Calculated properties

Crystal & Symmetry & Functional & V/N [Å³ per atom] \\
\hline
lithium nickel germanide LiNi2Ge2 & #164 & r2SCAN meta-GGA & 13.3 \\
NaIn7As6Te2 & #115 & r2SCAN meta-GGA & 30.7 \\